DFT results

- hcp Co, (0001) facet, 11.9 Å thin film: PBEsol DOS within ~0.2 eV of E$_{F}$ 0.862 states/eV per atom, spin polarisation near the Fermi level -63.93 %, max. atomic spin moment m$_{s}$ 1.691 μB
- Nb, (111) surface slab, roughly 8 angstroms thick: PBEsol DOS within ~0.2 eV of E$_{F}$ 1.294 states/eV per atom
- CaLa$_{5}$ [C2/m]: PBE DOS within ~0.2 eV of E$_{F}$ 1.668 states/eV per atom
- CuAl2-type FeSn$_{2}$: WC (remark: not the ground state) DOS within ~0.2 eV of E$_{F}$ 0.531 states/eV per atom, spin polarisation near the Fermi level -23.46 %, max. atomic spin moment m$_{s}$ 1.655 μB; vs lab value: ordered moment = 1.64 μB (C16 (CuAl2 type), for Fe, 5 K)